4H-carborundum, Ti_Si-N_i complex by r2SCAN (remark: Ti_Si–N_i can rearrange into a lower defect; N_i can rearrange into a lower defect) => association energy (Ti_Si× + N_i•• → (Ti_Si–N_i)••, > 0 is attractive) 0.88 eV, association energy (Ti_Si× + N_i• → (Ti_Si–N_i)•, > 0 is attractive) 0.70 eV, association energy (Ti_Si× + N_i× → (Ti_Si–N_i)×, > 0 is attractive) 0.95 eV, association energy (Ti_Si× + N_i′ → (Ti_Si–N_i)′, > 0 is attractive) 1.59 eV